Simulation summary

formula & space group & system & functional & result \\
\hline
Pt3Cu2 & I4/mmm & (001) surface & DFT-r2SCAN & surface energy per unit area 2.00 J m-2 \\
Sb4O(NO3)(PO4)3 & Cm & - & vdW-DF-cx & mass per unit volume 4.27 g/cm³; energy relative to competing phases 119 meV per atom \\